Simulation summary

| compound | symmetry | case | functional | remark | result |
|---|---|---|---|---|---|
| BiSbSe$_2$Te | - | 2D sheet, two layers, parallel, Se over Bi | DFT (LDA) | - | ionization energy 5.4 eV |
| cubic perovskite AlLaO$_3$ | - | - | DFT-PBE | - | mean electron effective mass 0.58 m_e |
| ZrSSe | - | sheet, two layers, parallel, S over Se | PBE+D3(BJ) | doubtful | electron affinity 5.3 eV |
| Zn$_3$Mg$_3$S$_2$Se$_4$ | #31 | 2 + 2 superlattice | DFT-r2SCAN | doubtful | hole mass (harmonic mean over directions) 0.463 m_e |
| ordered ZrGe$_{0.5}$Si$_{0.5}$O$_4$ | #82 | - | DFT-PBE | - | mean electron effective mass 1.58 m_e |
| SnZnSe$_2$ | #6 | - | DFT-PBEsol | - | mean distance from Zn to its 4 nearest neighbours 2.478 Å |
| ordered Mg$_{0.5}$Cd$_{0.5}$Se$_{0.5}$S$_{0.5}$ | #7 | 2 + 2 superlattice | revPBE | doubtful | hole mass (harmonic mean over directions) 0.819 m_e |
| As1 Br1 Cd2 | - | sheet | PBE+D3(BJ) | doubtful | work function 4.5 eV |